Simulation summary

a-In–Ga–Zn–O with cation ratio In:Ga:Zn = 10:1:1, In atom (bonded to 6 O; 3.35 Å from the defect) at an O vacancy (charge +2; the missing O was bonded to 2 In and 1 Zn; nearest metals In at 2.1 Å, Zn at 2.2 Å, In at 2.6 Å, In at 3.3 Å and In at 3.4 Å) | r2SCAN meta-GGA (remark: such values missed their lab check, which had only other elements; a learned potential made the glass) | quadrupole coupling C_Q of ¹¹⁵In 148 MHz | field-gradient asymmetry η 0.72
low-density non-crystalline InGaZnO4 (mass density 5.53 g/cm³), O atom (bonded to 2 Ga and 1 Zn; 2.81 Å from the defect) at interstitial H (charge -1; as H on metal; nearest metals Zn at 1.8 Å, In at 1.9 Å, Ga at 2.6 Å, Zn at 2.7 Å and Ga at 3.4 Å) | LAK on r2SCAN geometries (remark: such values missed their lab check; a learned potential made the glass; usually not the lowest form at this charge) | quadrupole coupling C_Q of ¹⁷O 3.98 MHz
a-In–Ga–Zn–O with cation ratio In:Ga:Zn = 1:1:4, O atom (bonded to 1 In, 1 Ga and 2 Zn at 1.84 to 2.37 Å), quenched structure 2, no defects | LAK on r2SCAN geometries (remark: such values missed their lab check; a learned potential made the glass) | quadrupole coupling C_Q of ¹⁷O 2.91 MHz
N diffusion along the symmetrical [1-10] tilt boundary (Σ = 3, (112) boundary plane) in body-centred cubic Mo | DFT (PBEsol) (remark: the same calculation in r2SCAN missed its lab check) | migration barrier of the interstitial N (along [1-10]) 1.68 eV | migration barrier of the interstitial N (along [11-1]) 1.79 eV
borophosphosilicate glass with three B and two P to 14 Si (modelled as Si28B6P4O75), one HF molecule, at one cell's bottleneck, in a ring of 9 Si, 2 B, 2 P and 13 O atoms, centred 2.33 Å from the nearest atom of the undisturbed glass, closest contact H to O 1.65 Å | r2SCAN+rVV10 (remark: the glass is a bond-switching model; for the intact gas, which may also react with the glass) | length of the hop over the barrier 5.1 Å | largest net move of an atom of the glass in the hop over the barrier 0.6 Å | barrier of that single hop from its shallower side (at coarser settings) 0.32 eV | barrier of that single hop from its deeper side (at coarser settings) 0.62 eV
β-Si3N4(0001) with 6.0 Cl and 6.0 NH per nm², etch step (*N)2(*NH)SiCl + H2O(g) → (*N)2(*NH)Si(OH) + HCl(g) (H2O replacing Cl), 1.50 nm² cell | HSE06-D3(BJ)//r2SCAN+rVV10 with a CCSD(T) cluster correction (remark: r2SCAN+rVV10 missed its lab check on barriers) | activation barrier (from the adsorbed state) 1.52 eV | transition-state energy (relative to the separated reactants) 1.37 eV | reverse barrier (from the adsorbed products) 1.86 eV | overall barrier (largest rise from any state to a later one, desorption included) 1.52 eV
Si(100)-(2×1):Cl with one Cl per dimer atom, reaction HfCl4 → HfCl3* + Cl* (opening one of the surface's Si-Si bonds), 1.18 nm² surface unit cell, gas-phase pressure of 10 Pa | transition-state theory on HSE06-D3(BJ)//r2SCAN+rVV10 (remark: r2SCAN+rVV10 missed its lab check on sticking probabilities; a higher saddle may lie on the way; a lower path may exist; the saddle covers only part of the step; with estimated vibrations) | log10 of the rate constant of the reaction from the adsorbed state in s⁻¹ (250 °C) -10.4
gas-phase cleavage of the parent ion TaClBr3⁺ into the fragment ion TaClBr2⁺ and atomic Br | ωB97M-V//ωB97X-D3(BJ) (remark: not checked against measurements) | dissociation energy at 0 K 3.99 eV